DFT results

- P42/nmc HfO2 with 3.12% of the anion sites occupied by N and 3.12% by H, stress-free, Hf32O60N2H2 cell: r²SCAN+rVV10 Z*(Hf), mean 5.25 e, Z*(O), mean -2.66 e, Z*(H), mean -0.94 e, Z*(N), mean -3.32 e